HSE06 gives substitutional P on the N site (P_N) in GaN (charge +1, spin 1/2, about C1 symmetry, nucleus: Ga with 3 N at 1.91 to 1.93 Å and 1 P at 2.25 Å, 2.25 Å from the atom with the most spin) (remark: the isotropic part lacks core polarization) a principal value of A(⁶⁹Ga) closest to zero of -52.6 MHz, a ⁶⁹Ga principal hyperfine coupling constant (second largest in magnitude) of -90.3 MHz and a largest-magnitude principal value of the ⁶⁹Ga hyperfine tensor of -92.2 MHz.